{"formula": "ordered Rb0.5K0.5TlBr0.5Cl1.5", "sg": "Pm", "xc": "r²SCAN", "remark": "without LO-TO splitting", "highest optical phonon frequency at Γ [cm⁻¹]": 147}
{"formula": "SSeTe4Zn6", "sg": "I222", "xc": "r²SCAN", "remark": "without LO-TO splitting", "highest optical phonon frequency at Γ [cm⁻¹]": 263}
{"formula": "Cd3N2", "sg": "P63/mmc", "xc": "MACE-MPA-0 (machine-learned potential)", "remark": "without LO-TO splitting", "highest optical phonon frequency at Γ [cm⁻¹]": 435}
{"formula": "Mo2PtRh", "sg": "Pmmm", "xc": "r²SCAN", "remark": "without LO-TO splitting", "highest optical phonon frequency at Γ [cm⁻¹]": 224}
{"formula": "ordered Mg0.5Hg0.5S0.75Te0.25", "sg": "Cmmm", "xc": "r²SCAN", "remark": "without LO-TO splitting", "highest optical phonon frequency at Γ [cm⁻¹]": 237}
{"formula": "PdRb2SSe", "sg": "Imm2", "xc": "PET-OMat-S (machine-learned potential)", "remark": "without LO-TO splitting", "highest optical phonon frequency at Γ [cm⁻¹]": 293}
{"formula": "Bi2O5Si", "sg": "Cmc21", "case": "+1.2% [001]/[010] shear strain", "xc": "PBEsol", "remark": "without LO-TO splitting", "highest optical phonon frequency at Γ [cm⁻¹]": 1005}
{"formula": "RhSiZr", "sg": "Pnma", "xc": "PBEsol", "remark": "without LO-TO splitting", "highest optical phonon frequency at Γ [cm⁻¹]": 387}